DFT results

[LDA] Ga3AsSb2 [P3m1, #156], (0001) plane strained biaxially by +2%: volume per atom = 26.6 Å³/atom
[WC+SOC] W3MoRu2 [Amm2], at 16 GPa: D(E) averaged from about 0.2 eV below to about 0.2 eV above E_F = 0.797 states/eV per atom